Simulation summary

MgY2Pd3Al4 (P-4m2), neutral Pd vacancy (8-fold site), 40-atom cell, from the pure elements by DFT (LDA) (remark: doubtful: it includes the strain energy of another functional's geometry) -> defect formation enthalpy ΔH_f 2.49 eV